DFT results

[harmonic transition-state theory on rev-vdW-DF2] the reaction Ir(acac)(CO)2* → Ir(CO)2* + acac* on Ir(111) precovered with 1.2 acac per nm², 1.61 nm² cell, acac: acetylacetonate (remark: this method missed its lab check on clean surfaces' barriers; the saddle has no imaginary mode on a rigid slab; DFT didn't follow the whole path; may be too fast, as any rise to the separated fragments isn't counted): log10 of the forward rate constant in s⁻¹ (200 °C) = 1.6, log10 of the forward rate constant in s⁻¹ (300 °C) = 3.4, log10 of the forward rate constant in s⁻¹ (400 °C) = 4.7, log10 of the reaction probability per collision from the gas (300 °C, if the layer doesn't block it) = 0.0
[harmonic transition-state theory on RPBE//rev-vdW-DF2] reaction iPr-amd* → CH3CH(CH3)NC(CH3)NC(CH3)CH3* + H* on Co/Si-terminated CoSi(100), iPr-amd: N,N'-diisopropylacetamidinate: log10 of the forward rate constant in s⁻¹ (200 °C) = 2.2, log10 of the forward rate constant in s⁻¹ (300 °C) = 4.0, log10 of the forward rate constant in s⁻¹ (400 °C) = 5.2, log10 of the backward rate constant in s⁻¹ (300 °C, per site at unit coverages) = 8.9
[harmonic transition-state theory on rev-vdW-DF2] *CH3CCH → *CH3CC + *H over Mo(321) (remark: this method missed its lab check on barriers): log10 of the forward rate constant in s⁻¹ (200 °C) = 7.6, log10 of the forward rate constant in s⁻¹ (300 °C) = 8.6, log10 of the forward rate constant in s⁻¹ (400 °C) = 9.3, log10 of the backward rate constant in s⁻¹ (300 °C, per site at unit coverages) = 4.5, log10 of the reaction probability per collision from the gas (300 °C) = 0.0
[harmonic transition-state theory on r²SCAN+rVV10//rev-vdW-DF2] *HCOO → *CO2 + *H over Ru(10-11) (remark: the same calculation in rev-vdW-DF2 missed its lab check on barriers): log10 of the forward rate constant in s⁻¹ (200 °C) = 8.9, log10 of the forward rate constant in s⁻¹ (300 °C) = 9.5, log10 of the forward rate constant in s⁻¹ (400 °C) = 10.0, log10 of the backward rate constant in s⁻¹ (300 °C, per site at unit coverages) = 6.6
[harmonic transition-state theory on RPBE//rev-vdW-DF2] reaction Ni(Me-amd)* → Ni* + Me-amd* on Al/Ni-terminated NiAl(110), Me-amd: N,N'-dimethylacetamidinate (remark: the saddle has no imaginary mode on a rigid slab): log10 of the forward rate constant in s⁻¹ (200 °C) = 3.9, log10 of the forward rate constant in s⁻¹ (300 °C) = 5.3, log10 of the forward rate constant in s⁻¹ (400 °C) = 6.4, log10 of the backward rate constant in s⁻¹ (300 °C, per site at unit coverages) = 8.4
[harmonic transition-state theory on rev-vdW-DF2] dissociation of adsorbed cyclo[C(CCH3)CCHCHCH] into cyclo[C(CCH2)CCHCHCH]* and H* on Ni/Si-terminated NiSi(111) (remark: this method missed its lab check on barriers): log10 of the forward rate constant in s⁻¹ (200 °C) = 3.5, log10 of the forward rate constant in s⁻¹ (300 °C) = 5.0, log10 of the forward rate constant in s⁻¹ (400 °C) = 6.0, log10 of the backward rate constant in s⁻¹ (300 °C, per site at unit coverages) = 3.3
[harmonic transition-state theory on rev-vdW-DF2] *SiCl(CH3)3 → *Si(CH3)3 + *Cl over Cu(111) (remark: this method missed its lab check on barriers): log10 of the forward rate constant in s⁻¹ (200 °C) = 1.5, log10 of the forward rate constant in s⁻¹ (300 °C) = 3.3, log10 of the forward rate constant in s⁻¹ (400 °C) = 4.6, log10 of the backward rate constant in s⁻¹ (300 °C, per site at unit coverages) = 2.6, log10 of the reaction probability per collision from the gas (300 °C) = -8.8
[harmonic transition-state theory on r²SCAN+rVV10//rev-vdW-DF2] the reaction RhCl(CO)2* → RhCl(CO)* + CO* on Rh(111) precovered with 9.9 Si per nm², 1.01 nm² cell (remark: the same calculation in rev-vdW-DF2 missed its lab check on clean surfaces' barriers; a pose with a barely broken bond is lower; an adsorbed state may be short-lived; it may split as it lands; the slab's lower magnetic state isn't used; may be too fast, as any rise to the separated fragments isn't counted): log10 of the forward rate constant in s⁻¹ (200 °C) = 8.7, log10 of the forward rate constant in s⁻¹ (300 °C) = 9.7, log10 of the forward rate constant in s⁻¹ (400 °C) = 10.4
[harmonic transition-state theory on rev-vdW-DF2] loss of one I atom from adsorbed SiClI3 to the surface, forming SiClI2* and I*, on Si-terminated MoSi2(112) in the tetragonal phase (remark: this method missed its lab check on barriers; an adsorbate has partly split; the saddle is mainly another motion than the bond's breaking; further bonds break past the saddle): log10 of the forward rate constant in s⁻¹ (200 °C) = 11.7, log10 of the forward rate constant in s⁻¹ (300 °C) = 11.8, log10 of the forward rate constant in s⁻¹ (400 °C) = 12.0
[harmonic transition-state theory on rev-vdW-DF2] reaction Al(N(CH3)2)Cl2* → AlCl2* + N(CH3)2* on Al-terminated θ-CuAl2(001) (remark: this method missed its lab check on barriers): log10 of the forward rate constant in s⁻¹ (200 °C) = 3.4, log10 of the forward rate constant in s⁻¹ (300 °C) = 5.1, log10 of the forward rate constant in s⁻¹ (400 °C) = 6.4, log10 of the backward rate constant in s⁻¹ (300 °C, per site at unit coverages) = 8.5, log10 of the reaction probability per collision from the gas (300 °C) = 0.0
[harmonic transition-state theory on rev-vdW-DF2] the reaction cyclo[CH2CHCHCHCHCH]* → C6H6* + H* on Al-terminated Al3Ti(110) (remark: this method missed its lab check on barriers): log10 of the forward rate constant in s⁻¹ (200 °C) = 7.6, log10 of the forward rate constant in s⁻¹ (300 °C) = 8.7, log10 of the forward rate constant in s⁻¹ (400 °C) = 9.5, log10 of the backward rate constant in s⁻¹ (300 °C, per site at unit coverages) = 3.9
[harmonic transition-state theory on r²SCAN+rVV10//rev-vdW-DF2] SiCl2N(C(CH3)(NCH3))(CH3)* → SiClN(C(CH3)(NCH3))(CH3)* + Cl* on the Ni-terminated δ-Ni2Si(100) surface (b < a < c) (remark: the same calculation in rev-vdW-DF2 missed its lab check on barriers): log10 of the forward rate constant in s⁻¹ (200 °C) = 10.4, log10 of the forward rate constant in s⁻¹ (300 °C) = 10.7, log10 of the forward rate constant in s⁻¹ (400 °C) = 10.9, log10 of the backward rate constant in s⁻¹ (300 °C, per site at unit coverages) = 6.7
[harmonic transition-state theory on optB88-vdW//rev-vdW-DF2] elementary step Nb(CH3O)2(ads) + H(ads) → Nb(CH3O)(ads) + CH3OH(ads) on the Si-terminated (10-12) surface of NbSi2 (remark: the same calculation in rev-vdW-DF2 missed its lab check on barriers; a lower path, on which other bonds change too, may exist; only an estimate, as no saddle converged): log10 of the forward rate constant in s⁻¹ (200 °C, per site at unit coverages) = -8.8, log10 of the forward rate constant in s⁻¹ (300 °C, per site at unit coverages) = -5.0, log10 of the forward rate constant in s⁻¹ (400 °C, per site at unit coverages) = -2.3, log10 of the backward rate constant in s⁻¹ (300 °C, per site at unit coverages) = 4.2
[harmonic transition-state theory on rev-vdW-DF2] Mo(NH)I2* → Mo(HI)NI* on the Mo/N-terminated β-Mo2N(001) surface (remark: this method missed its lab check on barriers; the program warned about an electronic state; only an estimate, as no saddle converged; a reactant or product has no intact minimum): log10 of the forward rate constant in s⁻¹ (200 °C) = -11.7, log10 of the forward rate constant in s⁻¹ (300 °C) = -7.2, log10 of the forward rate constant in s⁻¹ (400 °C) = -4.1
[harmonic transition-state theory on rev-vdW-DF2] surface reaction SiIN(CH3)2_ads → N(CH3)2_ads + SiI_ads on TaSi2(10-12), Si termination (remark: this method missed its lab check on barriers): log10 of the forward rate constant in s⁻¹ (200 °C) = 8.9, log10 of the forward rate constant in s⁻¹ (300 °C) = 9.7, log10 of the forward rate constant in s⁻¹ (400 °C) = 10.3, log10 of the backward rate constant in s⁻¹ (300 °C, per site at unit coverages) = 7.8
[harmonic transition-state theory on r²SCAN+rVV10//rev-vdW-DF2] the reaction NH3* + Cl* → NH2* + HCl* on Al-terminated γ-TiAl(110) (remark: the same calculation in rev-vdW-DF2 missed its lab check on barriers; a lower minimum lies just before the saddle; the slab's lower magnetic state isn't used): log10 of the forward rate constant in s⁻¹ (200 °C, per site at unit coverages) = -3.0, log10 of the forward rate constant in s⁻¹ (300 °C, per site at unit coverages) = -0.3, log10 of the forward rate constant in s⁻¹ (400 °C, per site at unit coverages) = 1.5
[harmonic transition-state theory on RPBE//rev-vdW-DF2] the reaction Ti(CH3CH(CH3)O)(NH3)* → Ti(CH3CH(CH3)O)(NH2)* + H* on N/Ti-terminated TiN(100) (remark: the barrier may be too low, as DFT didn't follow the whole path): log10 of the forward rate constant in s⁻¹ (200 °C) = 9.8, log10 of the forward rate constant in s⁻¹ (300 °C) = 10.3, log10 of the forward rate constant in s⁻¹ (400 °C) = 10.6, log10 of the backward rate constant in s⁻¹ (300 °C, per site at unit coverages) = 3.0
[harmonic transition-state theory on RPBE//rev-vdW-DF2] the reaction Al(N(CH3)2)Cl2* → Al(N(CH3)2)Cl* + Cl* on Al/Ir-terminated IrAl(110): log10 of the forward rate constant in s⁻¹ (200 °C) = 10.3, log10 of the forward rate constant in s⁻¹ (300 °C) = 10.8, log10 of the forward rate constant in s⁻¹ (400 °C) = 11.2, log10 of the backward rate constant in s⁻¹ (300 °C, per site at unit coverages) = 9.6, log10 of the reaction probability per collision from the gas (300 °C) = 0.0
[harmonic transition-state theory on rev-vdW-DF2] elementary step cyclo[C(CH3)(SiI)CHCHCHCH]* → C5H4Me* + SiI* on the silicon-terminated PtSi(011) surface (cell with b < a < c) (remark: this method missed its lab check on barriers; the saddle is mainly another motion than the bond's breaking; further bonds break past the saddle): log10 of the forward rate constant in s⁻¹ (200 °C) = 3.8, log10 of the forward rate constant in s⁻¹ (300 °C) = 5.5, log10 of the forward rate constant in s⁻¹ (400 °C) = 6.7, log10 of the backward rate constant in s⁻¹ (300 °C, per site at unit coverages) = 4.3
[harmonic transition-state theory on RPBE//rev-vdW-DF2] the reaction SiF2CH3* → SiFCH3* + F* on Si-terminated CoSi2(111): log10 of the forward rate constant in s⁻¹ (200 °C) = 7.1, log10 of the forward rate constant in s⁻¹ (300 °C) = 8.0, log10 of the forward rate constant in s⁻¹ (400 °C) = 8.6, log10 of the backward rate constant in s⁻¹ (300 °C, per site at unit coverages) = 10.6
[harmonic transition-state theory on r²SCAN+rVV10//rev-vdW-DF2] reaction Al(Me-amd)(CH3)2* → Al(Me-amd)(CH3)* + CH3* on Co(0001), Me-amd: N,N'-dimethylacetamidinate (remark: the same calculation in rev-vdW-DF2 missed its lab check on barriers; an earlier saddle may be higher; only an estimate, as no saddle converged): log10 of the forward rate constant in s⁻¹ (200 °C) = 6.9, log10 of the forward rate constant in s⁻¹ (300 °C) = 7.8, log10 of the forward rate constant in s⁻¹ (400 °C) = 8.4, log10 of the backward rate constant in s⁻¹ (300 °C, per site at unit coverages) = 2.2, log10 of the reaction probability per collision from the gas (300 °C) = 0.0
[harmonic transition-state theory on optB88-vdW//rev-vdW-DF2] elementary step AlCl3* → AlCl2* + Cl* at the Al/Sc-terminated (111) surface of Al3Sc (remark: the same calculation in rev-vdW-DF2 missed its lab check on barriers): log10 of the forward rate constant in s⁻¹ (200 °C) = 11.6, log10 of the forward rate constant in s⁻¹ (300 °C) = 11.8, log10 of the forward rate constant in s⁻¹ (400 °C) = 11.9, log10 of the backward rate constant in s⁻¹ (300 °C, per site at unit coverages) = 9.8, log10 of the reaction probability per collision from the gas (300 °C) = 0.0
[harmonic transition-state theory on RPBE//rev-vdW-DF2] elementary step SiHF3* → SiHF2* + F* on the Ru/Si-terminated (110) surface of RuSi in the CsCl structure type (remark: a pose with a barely broken bond is lower; the barrier may be too low, as DFT didn't follow the whole path; it probably has a faster way to split; DFT didn't follow the whole path; the reactant is unbound in this method, so this means little): log10 of the forward rate constant in s⁻¹ (200 °C) = -2.7, log10 of the forward rate constant in s⁻¹ (300 °C) = -0.2, log10 of the forward rate constant in s⁻¹ (400 °C) = 1.5
[harmonic transition-state theory on optB88-vdW//rev-vdW-DF2] splitting of chemisorbed AlBrCl3 into adsorbed AlBrCl2 and a chlorine adatom on Al-terminated Al3Ta(110) (remark: the same calculation in rev-vdW-DF2 missed its lab check on barriers): log10 of the forward rate constant in s⁻¹ (200 °C) = 12.1, log10 of the forward rate constant in s⁻¹ (300 °C) = 12.2, log10 of the forward rate constant in s⁻¹ (400 °C) = 12.2, log10 of the backward rate constant in s⁻¹ (300 °C, per site at unit coverages) = 9.9